Relaxed structures from a DFT study of the reaction BH3* → BH2* + H* on Mo(321) precovered with 16.2 B per nm²

They can include metastable forms and reference structures, such as a clean host or a free molecule. Learned potentials proposed many of the starting structures, and made any amorphous part.

A slab (B18Mo66), relaxed in rev-vdW-DF2 with the first 30 atoms held:
84
Lattice="9.9571 0 0 -1.9914 11.1768 0 0 0 25" pbc="T T F"
Mo 0 0 6
Mo 7.966 1.863 6
Mo 5.974 3.726 6
Mo 3.983 5.588 6
Mo 1.991 7.451 6
Mo 0 9.314 6
Mo 2.987 0.532 6.841
Mo 0.996 2.395 6.841
Mo 8.961 4.258 6.841
Mo 6.97 6.121 6.841
Mo 4.978 7.983 6.841
Mo 2.987 9.846 6.841
Mo 5.974 1.065 7.683
Mo 3.983 2.927 7.683
Mo 1.991 4.79 7.683
Mo 0 6.653 7.683
Mo 7.966 8.516 7.683
Mo 5.974 10.379 7.683
Mo 8.961 1.597 8.525
Mo 6.97 3.46 8.525
Mo 4.978 5.322 8.525
Mo 2.987 7.185 8.525
Mo 0.996 9.048 8.525
Mo -0.996 10.911 8.525
Mo 3.983 0.266 9.366
Mo 1.991 2.129 9.366
Mo 0 3.992 9.366
Mo 7.966 5.854 9.366
Mo 5.974 7.717 9.366
Mo 3.983 9.58 9.366
Mo 0.981 6.385 10.143
Mo 6.968 0.798 10.209
Mo 4.976 2.648 10.2
Mo 2.994 4.499 10.159
Mo -0.97 8.258 10.211
Mo 7 10.128 10.225
Mo 4.038 6.937 11.002
Mo 0.022 1.321 11.061
Mo 7.951 3.164 11.053
Mo 5.991 5.048 11.068
Mo 2.041 8.786 11.086
Mo 0.046 10.627 11.128
Mo 2.988 1.857 11.928
Mo 0.982 3.672 11.916
Mo 8.936 5.543 11.888
Mo 7.027 7.477 11.893
Mo 5.022 9.347 11.907
Mo 3.006 11.164 11.951
Mo 2.004 6.046 12.499
Mo 3.96 4.278 12.659
Mo 8.042 0.477 12.781
Mo 5.948 2.35 12.772
Mo 0.087 7.819 12.761
Mo 8.099 9.76 12.792
Mo 4.984 6.744 13.495
Mo 0.855 1.124 13.604
Mo 8.726 3.005 13.586
Mo 2.984 8.403 13.604
Mo 6.765 4.924 13.652
Mo 1.012 10.352 13.778
Mo -0.191 5.245 14.328
Mo 7.863 7.238 14.374
Mo 5.849 9.175 14.352
Mo 3.779 11.02 14.394
Mo 3.654 1.755 14.456
Mo 1.951 3.892 14.468
B 3.142 5.977 14.521
B 1.576 6.766 14.66
B 7.29 1.559 14.79
B 5.227 3.542 14.832
B 4.33 4.904 14.826
B -0.46 8.824 14.845
B 7.415 10.841 14.802
B 6.864 3.157 14.87
B 1.195 8.427 14.879
B 9.008 1.335 15.116
B -0.873 10.48 15.113
B 7.838 0.054 15.24
B 5.693 1.973 15.181
B 0.029 7.232 15.178
B 7.901 9.274 15.236
B 0.215 2.627 15.296
B 2.221 0.475 15.43
B 1.764 2.051 15.593
